First-principles data

TaC/Hf0.5Zr0.5O2/TaC capacitor (polar Pca2_1 (001) film, (110) electrodes, short-circuited), 8 cation planes thick, ordered alloy, rock-salt TaC strained to fit the film, abrupt single-domain model, polarization counted from cubic fluorite / PBEsol with a finer k-mesh on r²SCAN+rVV10 geometries (remark: the same calculation in HSE06 missed its lab check) / electron barrier (interface that the polarization points away from) 1.90 eV / electron barrier (interface that the polarization points toward) 0.70 eV / hole barrier (interface that the polarization points away from) 2.11 eV / hole barrier (interface that the polarization points toward) 3.30 eV
shorted MFM capacitor with a Pca21 HfO2(001) ferroelectric layer and LaNiO3(001) electrodes (LaO termination), 8 cation planes thick, cubic perovskite LaNiO3 strained to fit the film, abrupt single-domain model, polarization counted from cubic fluorite / LDA on r²SCAN+rVV10 geometries (remark: the same calculation in HSE06 missed its lab check; the electrode is strained by up to 6.6%; an electrode reconstructed) / electron barrier (interface that the polarization points away from) 2.97 eV / electron barrier (interface that the polarization points toward) 2.63 eV / hole barrier (interface that the polarization points away from) 1.29 eV / hole barrier (interface that the polarization points toward) 1.63 eV
a shorted capacitor of tetragonal (P4mm) KNbO3 (001) between Pt(001) electrodes, 16 cation planes thick, ending in NbO2 below and KO above, fcc Pt strained to fit the film, abrupt single-domain model, polarized toward the top interface, reached by spontaneous reversal from the opposite polarity / LDA on r²SCAN+rVV10 geometries (remark: the same calculation in HSE06 missed its lab check; a band edge is near the Fermi level in r2SCAN+rVV10, so carriers may spill into the film) / electron barrier (interface that the polarization points away from) -0.08 eV / electron barrier (interface that the polarization points toward) -0.06 eV / hole barrier (interface that the polarization points away from) 1.60 eV / hole barrier (interface that the polarization points toward) 1.59 eV
a shorted capacitor of polar (Pca21) ZrO2 (001) between Cr(110) electrodes, 8 cation planes thick, bcc Cr strained to fit the film, abrupt single-domain model, polarization counted from cubic fluorite / r²SCAN+rVV10 (remark: the same calculation in HSE06 missed its lab check) / electron barrier (interface that the polarization points away from) 1.36 eV / electron barrier (interface that the polarization points toward) 1.17 eV / hole barrier (interface that the polarization points away from) 3.07 eV / hole barrier (interface that the polarization points toward) 3.27 eV
Pca2_1 Hf0.5Zr0.5O2(001) ferroelectric capacitor with Rh(001) electrodes under short-circuit boundary conditions, 8 cation planes thick, ordered alloy, fcc Rh strained to fit the film, abrupt single-domain model, polarization counted from cubic fluorite / HSE06 band edges on the r²SCAN+rVV10 line-up (remark: this method missed its lab check; the electrode is strained by up to 6.2%; an electrode reconstructed) / electron barrier (interface that the polarization points away from) 2.57 eV / electron barrier (interface that the polarization points toward) 3.25 eV / hole barrier (interface that the polarization points away from) 3.20 eV / hole barrier (interface that the polarization points toward) 2.52 eV
shorted capacitor of monoclinic (P21/c) ZrO2 (001) between RuAl(110) electrodes, 8 cation planes thick, clamped to the polar phase's lattice, twofold axis a along the polar phase's long axis, CsCl-type RuAl strained to fit the film, abrupt single-domain model / LDA on r²SCAN+rVV10 geometries (remark: the same calculation in HSE06 missed its lab check) / electron barrier (mean of both interfaces) 0.84 eV / hole barrier (mean of both interfaces) 2.75 eV
Mo(110)/wz-Al0.67Sc0.33N(0001)/Mo(110) heterostructure under short-circuit conditions, 8 cation planes thick, ordered alloy with zigzag chains of the rarer cation, bcc Mo strained to fit the film, single domain, with Si in place of all the outermost cations at its top interface, polarized toward the top interface / LDA on r²SCAN+rVV10 geometries (remark: the same calculation in HSE06 missed its lab check) / electron barrier (interface that the polarization points away from) 0.76 eV / electron barrier (interface that the polarization points toward) 1.67 eV / hole barrier (interface that the polarization points away from) 2.08 eV / hole barrier (interface that the polarization points toward) 1.17 eV
a shorted capacitor of polar (Pca21) ZrO2 (001) between C-ended TaC(111) electrodes, 8 cation planes thick, rock-salt TaC strained to fit the film, abrupt single-domain model, polarization counted from cubic fluorite / PBEsol on r²SCAN+rVV10 geometries (remark: the same calculation in HSE06 missed its lab check; an electrode reconstructed) / electron barrier (interface that the polarization points toward) 2.00 eV / hole barrier (interface that the polarization points toward) 1.89 eV
W/o-Hf0.5Zr0.5O2/W stack in short circuit ((001)-oriented Pca2_1 film, (110)-oriented metal), 8 cation planes thick, ordered alloy, bcc W strained to fit the film, abrupt single-domain model, polarization counted from cubic fluorite, with Zr in place of all the outermost cations at its top interface, polarized toward the top interface / r²SCAN+rVV10 (remark: the same calculation in HSE06 missed its lab check) / electron barrier (interface that the polarization points away from) 1.57 eV / electron barrier (interface that the polarization points toward) 2.11 eV / hole barrier (interface that the polarization points away from) 3.05 eV / hole barrier (interface that the polarization points toward) 2.51 eV
a shorted capacitor of wurtzite Al0.67Sc0.33N (0001) between Ru(0001) electrodes, 8 cation planes thick, ordered alloy with zigzag chains of the rarer cation, hcp Ru strained to fit the film, abrupt single-domain model, with 1/3 N removed for each outermost cation at its top interface, polarized away from the top interface / PBEsol on r²SCAN+rVV10 geometries (remark: the same calculation in HSE06 missed its lab check) / electron barrier (interface that the polarization points away from) 1.05 eV / electron barrier (interface that the polarization points toward) 1.47 eV / hole barrier (interface that the polarization points away from) 1.79 eV / hole barrier (interface that the polarization points toward) 1.37 eV
shorted FeCAP made of (001)-oriented Pca21 Hf0.5Zr0.5O2 and (111)-oriented, titanium-terminated TiN electrodes, 8 cation planes thick, ordered alloy, rock-salt TiN strained to fit the film, abrupt single-domain model, polarization counted from cubic fluorite, with W in place of the metal of the electrode's first plane at its top interface, polarized toward the top interface / r²SCAN+rVV10 (remark: the same calculation in HSE06 missed its lab check) / electron barrier (interface that the polarization points away from) 0.97 eV / electron barrier (interface that the polarization points toward) 1.60 eV / hole barrier (interface that the polarization points away from) 3.64 eV / hole barrier (interface that the polarization points toward) 3.01 eV
short-circuited capacitor of tetragonal P4mm BaTiO3 (001) between a SrO-terminated SrRuO3(001) bottom electrode and a Pt(001) top electrode, 17 cation planes thick, ending in TiO2, cubic perovskite SrRuO3 and fcc Pt strained to fit the film, abrupt single-domain model, polarized away from the top interface / RPBE on r²SCAN+rVV10 geometries (remark: the same calculation in HSE06 missed its lab check; sensitive to spin; a band edge is near the Fermi level in r2SCAN+rVV10, so carriers may spill into the film) / electron barrier (interface that the polarization points away from) 0.29 eV / electron barrier (interface that the polarization points toward) 0.04 eV / hole barrier (interface that the polarization points away from) 1.61 eV / hole barrier (interface that the polarization points toward) 1.86 eV
WZ Al0.86Sc0.14N(0001) between Mo-terminated MoN(0001) plates with no voltage across them, 8 cation planes thick, ordered alloy with zigzag chains of the rarer cation, NiAs-type MoN strained to fit the film, abrupt single-domain model / PBEsol on r²SCAN+rVV10 geometries (remark: the same calculation in HSE06 missed its lab check) / electron barrier (interface that the polarization points away from) 1.23 eV / electron barrier (interface that the polarization points toward) 1.79 eV / hole barrier (interface that the polarization points away from) 2.18 eV / hole barrier (interface that the polarization points toward) 1.61 eV
a shorted capacitor of polar (Pca21) Hf0.5Zr0.5O2 (001) between Si-ended CoSi2(001) electrodes, 8 cation planes thick, ordered alloy, fluorite-type CoSi2 strained to fit the film, abrupt single-domain model, polarization counted from cubic fluorite, with 1/2 O removed and 1/2 N added for each outermost cation at its top interface, polarized toward the top interface / HSE06 band edges on the r²SCAN+rVV10 line-up (remark: this method missed its lab check; the electrode is strained by up to 5.1%) / electron barrier (interface that the polarization points away from) 2.01 eV / electron barrier (interface that the polarization points toward) 2.45 eV / hole barrier (interface that the polarization points away from) 3.73 eV / hole barrier (interface that the polarization points toward) 3.30 eV
Re/o-Hf0.5Zr0.5O2/Re stack in short circuit ((001)-oriented Pca2_1 film, (0001)-oriented metal), 8 cation planes thick, ordered alloy, hcp Re strained to fit the film, abrupt single-domain model, polarization counted from cubic fluorite / LDA on r²SCAN+rVV10 geometries (remark: the same calculation in HSE06 missed its lab check; the electrode is strained by up to 5.5%) / electron barrier (interface that the polarization points away from) 1.27 eV / electron barrier (interface that the polarization points toward) 2.10 eV / hole barrier (interface that the polarization points away from) 2.75 eV / hole barrier (interface that the polarization points toward) 1.91 eV
short-circuited capacitor of tetragonal P4mm BaTiO3 (001) between a SrO-terminated SrRuO3(001) bottom electrode and a Pd(001) top electrode, 17 cation planes thick, ending in TiO2, cubic perovskite SrRuO3 and fcc Pd strained to fit the film, abrupt single-domain model, polarized away from the top interface, reached by spontaneous reversal from the opposite polarity / HSE06 band edges on the r²SCAN+rVV10 line-up (remark: this method missed its lab check; sensitive to spin; a band edge is near the Fermi level in r2SCAN+rVV10, so carriers may spill into the film) / electron barrier (interface that the polarization points away from) 0.89 eV / electron barrier (interface that the polarization points toward) 0.60 eV / hole barrier (interface that the polarization points away from) 2.44 eV / hole barrier (interface that the polarization points toward) 2.73 eV
shorted capacitor of wurtzite Al0.67Sc0.33N (0001) on Mo(110) and under Al(111), 8 cation planes thick, ordered alloy with zigzag chains of the rarer cation, bcc Mo and fcc Al strained to fit the film, abrupt single-domain model, polarized away from the top interface / RPBE on r²SCAN+rVV10 geometries (remark: the same calculation in HSE06 missed its lab check; an electrode reconstructed) / electron barrier (interface that the polarization points away from) 0.89 eV / electron barrier (interface that the polarization points toward) 1.30 eV / hole barrier (interface that the polarization points away from) 2.18 eV / hole barrier (interface that the polarization points toward) 1.76 eV
Pca2_1 HfO2(111) ferroelectric capacitor with V(111) electrodes under short-circuit boundary conditions, 6 cation planes thick, bcc V strained to fit the film, abrupt single-domain model, polarization counted from cubic fluorite / HSE06 band edges on the r²SCAN+rVV10 line-up (remark: this method missed its lab check; an electrode reconstructed) / electron barrier (interface that the polarization points away from) 1.70 eV / electron barrier (interface that the polarization points toward) 1.88 eV / hole barrier (interface that the polarization points away from) 4.42 eV / hole barrier (interface that the polarization points toward) 4.24 eV
short-circuited VN(111)/Al0.86B0.14N(0001)/VN(111) capacitor with a wurtzite film and N-terminated electrodes, 8 cation planes thick, ordered alloy with zigzag chains of the rarer cation, rock-salt VN strained to fit the film, single domain / HSE06 band edges on the r²SCAN+rVV10 line-up (remark: this method missed its lab check; an electrode reconstructed; an interface reacted; sensitive to spin) / electron barrier (interface that the polarization points away from) 3.89 eV / electron barrier (interface that the polarization points toward) 3.71 eV / hole barrier (interface that the polarization points away from) 2.02 eV / hole barrier (interface that the polarization points toward) 2.19 eV
shorted FeCAP made of (001)-oriented Pca21 Hf0.5Zr0.5O2 and (111)-oriented, tantalum-terminated TaN electrodes, 8 cation planes thick, ordered alloy, rock-salt TaN strained to fit the film, abrupt single-domain model, polarization counted from cubic fluorite, with 1/2 O added and 1/2 H added for each outermost cation at its top interface, polarized toward the top interface / spin-polarized r²SCAN+rVV10 on geometries relaxed without spin (remark: the same calculation in HSE06 missed its lab check; an electrode reconstructed) / electron barrier (interface that the polarization points away from) 0.97 eV / electron barrier (interface that the polarization points toward) 1.31 eV / hole barrier (interface that the polarization points away from) 3.64 eV / hole barrier (interface that the polarization points toward) 3.29 eV
a shorted capacitor of wurtzite Al0.67Sc0.33N (0001) between Ni(111) electrodes, 8 cation planes thick, ordered alloy with zigzag chains of the rarer cation, fcc Ni strained to fit the film, abrupt single-domain model / LDA on r²SCAN+rVV10 geometries (remark: the same calculation in HSE06 missed its lab check) / electron barrier (interface that the polarization points away from) 1.26 eV / electron barrier (interface that the polarization points toward) 1.35 eV / hole barrier (interface that the polarization points away from) 1.50 eV / hole barrier (interface that the polarization points toward) 1.41 eV
WZ Al0.86B0.14N(0001) between N-terminated MoN(0001) plates with no voltage across them, 8 cation planes thick, ordered alloy with zigzag chains of the rarer cation, NiAs-type MoN strained to fit the film, abrupt single-domain model / PBEsol on r²SCAN+rVV10 geometries (remark: the same calculation in HSE06 missed its lab check; the electrode is strained by up to 6.4%; an electrode reconstructed; sensitive to spin) / electron barrier (interface that the polarization points away from) 3.80 eV / electron barrier (interface that the polarization points toward) 2.44 eV / hole barrier (interface that the polarization points away from) 0.49 eV / hole barrier (interface that the polarization points toward) 1.85 eV
short-circuited IrO2(101)/ZnO(0001)/IrO2(101) capacitor with a wurtzite film and O-terminated electrodes, 8 cation planes thick, rutile IrO2 strained to fit the film, abrupt single-domain model / spin-polarized r²SCAN+rVV10 on geometries relaxed without spin (remark: the same calculation in HSE06 missed its lab check; sensitive to spin; a band edge is near the Fermi level in r2SCAN+rVV10, so carriers may spill into the film) / electron barrier (interface that the polarization points away from) 0.76 eV / electron barrier (interface that the polarization points toward) -0.12 eV / hole barrier (interface that the polarization points away from) 0.44 eV / hole barrier (interface that the polarization points toward) 1.31 eV
a shorted capacitor of tetragonal (P4mm) KNbO3 (001) between Ag(001) electrodes, 17 cation planes thick, ending in NbO2, fcc Ag strained to fit the film, started as one domain, polarity named as it started / PBEsol on r²SCAN+rVV10 geometries (remark: the same calculation in HSE06 missed its lab check; the film split into two opposed domains, so its polarization and field are only means; sensitive to the k-mesh; carriers spilled into the film in r2SCAN+rVV10, so barriers and fields reflect a pinned band edge, not the interface; rough, as the potential in the film isn't linear) / electron barrier (interface that the polarization points away from) -0.50 eV / electron barrier (interface that the polarization points toward) -0.46 eV / hole barrier (interface that the polarization points away from) 2.01 eV / hole barrier (interface that the polarization points toward) 1.97 eV
a shorted capacitor of tetragonal (P4mm) KNbO3 (001) between Ni-ended NiAl(001) electrodes, 16 cation planes thick, ending in NbO2 below and KO above, CsCl-type NiAl strained to fit the film, abrupt single-domain model, polarized toward the top interface / PBEsol with a finer k-mesh on r²SCAN+rVV10 geometries (remark: the same calculation in HSE06 missed its lab check; sensitive to the k-mesh; carriers spilled into the film in r2SCAN+rVV10, so barriers and fields reflect a pinned band edge, not the interface) / electron barrier (interface that the polarization points away from) -0.06 eV / electron barrier (interface that the polarization points toward) -0.11 eV / hole barrier (interface that the polarization points away from) 1.61 eV / hole barrier (interface that the polarization points toward) 1.66 eV
a shorted capacitor of polar (Pca21) ZrO2 (001) between Ti-ended TiN(111) electrodes, 8 cation planes thick, rock-salt TiN strained to fit the film, abrupt single-domain model, polarization counted from cubic fluorite, with 1/2 O removed and 1/2 F added for each outermost cation at its top interface, polarized away from the top interface / r²SCAN+rVV10 (remark: the same calculation in HSE06 missed its lab check; a band edge is near the Fermi level in r2SCAN+rVV10, so carriers may spill into the film; electrons in the film probably pin an interface's barrier) / electron barrier (interface that the polarization points away from) 0.77 eV / electron barrier (interface that the polarization points toward) 0.24 eV / hole barrier (interface that the polarization points away from) 3.67 eV / hole barrier (interface that the polarization points toward) 4.19 eV
a shorted capacitor of polar (Pca21) HfO2 (111) between Co(0001) electrodes, 6 cation planes thick, hcp Co strained to fit the film, abrupt single-domain model, polarization counted from cubic fluorite / PBEsol with a finer k-mesh on r²SCAN+rVV10 geometries (remark: the same calculation in HSE06 missed its lab check; an electrode reconstructed) / electron barrier (interface that the polarization points away from) 1.70 eV / electron barrier (interface that the polarization points toward) 1.80 eV / hole barrier (interface that the polarization points away from) 2.67 eV / hole barrier (interface that the polarization points toward) 2.57 eV
shorted FeCAP made of (001)-oriented Pca21 ZrO2 and (0001)-oriented, boron-terminated ZrB2 electrodes, 8 cation planes thick, AlB2-type ZrB2 strained to fit the film, abrupt single-domain model, polarization counted from cubic fluorite / PBEsol with a finer k-mesh on r²SCAN+rVV10 geometries (remark: the same calculation in HSE06 missed its lab check) / electron barrier (interface that the polarization points toward) 1.85 eV / hole barrier (interface that the polarization points toward) 2.04 eV
IrO2(100)(O-terminated)/Hf0.5Zr0.5O2(001)/IrO2(100)(O-terminated) supercell in short circuit, with Hf0.5Zr0.5O2 in the monoclinic P21/c phase, 8 cation planes thick, ordered alloy, clamped to the polar phase's lattice, twofold axis a along the polar phase's long axis, rutile IrO2 strained to fit the film, abrupt single-domain model / r²SCAN+rVV10 (remark: the same calculation in HSE06 missed its lab check) / electron barrier (mean of both interfaces) 2.48 eV / hole barrier (mean of both interfaces) 1.88 eV
a shorted capacitor of tetragonal (P4mm) BaTiO3 (001) between Cr(001) electrodes, 16 cation planes thick, ending in TiO2 below and BaO above, bcc Cr strained to fit the film, abrupt single-domain model, polarized away from the top interface / PBEsol with a finer k-mesh on r²SCAN+rVV10 geometries (remark: the same calculation in HSE06 missed its lab check; carriers spilled into the film in r2SCAN+rVV10, so barriers and fields reflect a pinned band edge, not the interface; electrons in the film probably pin an interface's barrier) / electron barrier (interface that the polarization points away from) -0.46 eV / electron barrier (interface that the polarization points toward) 0.07 eV / hole barrier (interface that the polarization points away from) 2.29 eV / hole barrier (interface that the polarization points toward) 1.76 eV
(100) slab of the tetragonal P42/nmc polymorph of ZrO2 between short-circuited Rh(110) capacitor plates, 8 cation planes thick, clamped to the polar phase's lattice, pseudocubic indices, fourfold axis in the plane along the polar phase's long axis, fcc Rh strained to fit the film, abrupt single-domain model / PBEsol on r²SCAN+rVV10 geometries (remark: the same calculation in HSE06 missed its lab check) / electron barrier (mean of both interfaces) 1.50 eV / hole barrier (mean of both interfaces) 2.52 eV
Mo/o-Hf0.5Zr0.5O2/Mo stack in short circuit ((001)-oriented Pca2_1 film, (110)-oriented metal), 8 cation planes thick, ordered alloy, bcc Mo strained to fit the film, abrupt single-domain model, polarization counted from cubic fluorite, with Mg in place of all the outermost cations and 1 O removed for each outermost cation at its top interface, polarized away from the top interface / RPBE on r²SCAN+rVV10 geometries (remark: the same calculation in HSE06 missed its lab check; the film became distorted at an interface) / electron barrier (interface that the polarization points away from) 2.33 eV / electron barrier (interface that the polarization points toward) 1.21 eV / hole barrier (interface that the polarization points away from) 1.83 eV / hole barrier (interface that the polarization points toward) 2.95 eV